Within PBEsol, MgVAs2 [P6_3/mmc, #194] is found to have a density of states within about 0.4 eV of the Fermi level of 0.439 states/eV per atom, a spin polarisation near the Fermi level of -15.53 % and a largest spin moment on one atom of 0.739 μB. Within PBE, Hf3Zr3C2N2 [R32, #155] (1/1 SL) is found to have a density of states within about 0.4 eV of the Fermi level of 0.577 states/eV per atom. hexagonal MnNiGe [P6_3/mmc, #194] was studied in optB86b-vdW, where its density of states within about 0.4 eV of the Fermi level equals 0.704 states/eV per atom, its spin polarisation near the Fermi level equals -19.11 % and its largest spin moment on one atom equals 2.695 μB. Within SCAN, 1T-titanium diselenide (remark: doubtful) is found to have a density of states within about 0.4 eV of the Fermi level of 0.236 states/eV per atom.